First-principles data

DFT (PBEsol) run on Ti₇MnGe₄ [C2/m] finished: average distance d_avg from Mn to the 9 nearest atoms = 2.603 Å, average distance d_avg from Ti to the 9 nearest atoms = 2.754 Å